PBE0-D3(BJ)//ωB97X-D3(BJ) predicts that the gas-phase ligand exchange Rh(C2H4)2(acac) + AlH3 → RhH(C2H4)2 + AlH2(acac) (acac: acetylacetonate) (remark: not checked against measurements) has an enthalpy of the singlet transition state for step 2 of 2 relative to the separated reactants at 298 K of -158.8 kJ/mol.